an O vacancy holding one H in amorphous In-W oxide (In:W = 14:1), mean over sites; DFT-HSE06 (remark: a learned potential made the glass; not checked against measurements; only 6 of 12 sites gave a value); reaction energy per H of filling the vacancy from H2 gas (negative if favourable) (charge +2 when empty and +1 when filled, Fermi level at the conduction band minimum): 0.33 eV
an O vacancy holding one H in amorphous In-Sn oxide (In:Sn = 9:1), mean over sites; DFT-r2SCAN (remark: a learned potential made the glass; not checked against measurements); reaction energy per H of filling the vacancy from H2 gas (negative if favourable) (charge 0 when empty and +1 when filled, Fermi level at the conduction band minimum): -0.91 eV; reaction energy per H of filling the vacancy from H2 gas (negative if favourable) (charge +2 when empty and +1 when filled, Fermi level at the conduction band minimum): 0.33 eV
substitutional hydrogen on an oxygen site, H_O, in amorphous indium gallium tin oxide (In:Ga:Sn = 1:1:1), site-averaged; DFT-HSE06 (remark: a learned potential made the glass; not checked against measurements); reaction energy per H of filling the vacancy from H2 gas (negative if favourable) (charge 0 when empty and +1 when filled, Fermi level at the conduction band minimum): -0.27 eV; reaction energy per H of filling the vacancy from H2 gas (negative if favourable) (charge +2 when empty and +1 when filled, Fermi level at the conduction band minimum): -0.13 eV
substitutional hydrogen on an oxygen site, H_O, in amorphous indium tin zinc oxide (In:Sn:Zn = 4:1:1), site-averaged; HISS (remark: a learned potential made the glass; not checked against measurements); reaction energy per H of filling the vacancy from H2 gas (negative if favourable) (charge 0 when empty and +1 when filled, Fermi level at the conduction band minimum): -0.45 eV; reaction energy per H of filling the vacancy from H2 gas (negative if favourable) (charge +2 when empty and +1 when filled, Fermi level at the conduction band minimum): -0.31 eV